Calculated properties

According to r2SCAN, hexagonal Zr3Pt2AuAl3 [#189] has an average Bader volume per Zr atom of 14.1 Å^3, an average Bader volume per Pt atom of 30.9 Å^3, an average Bader volume per Au atom of 32.5 Å^3 and an average Bader volume per Al atom of 8.6 Å^3.
According to r2SCAN, rhombohedral Sc3Ni4Zn [#166] has an average Bader volume per Sc atom of 10.3 Å^3, an average Bader volume per Ni atom of 17.7 Å^3 and an average Bader volume per Zn atom of 14.3 Å^3.
According to r2SCAN, tetragonal NdGa6 [#125] has an average Bader volume per Nd atom of 21.0 Å^3 and an average Bader volume per Ga atom of 19.4 Å^3.
At the r2SCAN+rVV10 level, triclinic CsHI6 [#2] shows an average Bader volume per Cs atom of 39.8 Å^3, an average Bader volume per H atom of 5.3 Å^3 and an average Bader volume per I atom of 48.3 Å^3.
According to r2SCAN+rVV10, monoclinic TaF5 [#15] has an average Bader volume per Ta atom of 8.8 Å^3 and an average Bader volume per F atom of 14.3 Å^3.
According to r2SCAN+rVV10, monoclinic Ta4Pd3Te16 [#12] has an average Bader volume per Pd atom of 18.0 Å^3, an average Bader volume per Ta atom of 15.0 Å^3 and an average Bader volume per Te atom of 32.0 Å^3.
At the r2SCAN level, tetragonal Y2ScGe2 [#127] shows an average Bader volume per Y atom of 17.4 Å^3, an average Bader volume per Sc atom of 19.0 Å^3 and an average Bader volume per Ge atom of 30.4 Å^3.
At the r2SCAN level, hexagonal Lu2TlC [#194] shows an average Bader volume per Lu atom of 15.2 Å^3, an average Bader volume per Tl atom of 35.3 Å^3 and an average Bader volume per C atom of 18.2 Å^3.